Formula  System  Functional  Remark  Result
α-cristobalite SiO2(101) with 4.9 NH2 per nm²  band of the N-C stretch of CH3 bonded to N (mixed with the C-C stretch of CH3 bonded to C; the lower in wavenumber of 2 such; one mode per cell) at the reacting site after the step N-H* + Hf(NEtMe)4 → N-Hf(NEtMe)3* + HNEtMe, 1.6 nm² cell  GGA-PBEsol  one of several forms of this termination; the product may have lower forms  mean bond distance of the stretching bonds 1.450 Å
pristine Si(001)(2×1)  band of the Si-H stretch of SiH bonded to three Si (one mode per cell) at the reacting site after the step BH3(g) → BH2* + H* (at neighbouring atoms of two dimers in one row (bare Si and bare Ge)), lateral cell size 2.4 nm²  r²SCAN+rVV10  the product may have lower forms  mean bond distance of the stretching bonds 1.492 Å; longitudinal Cartesian force constant between the bonded atoms 16.1 eV/Å²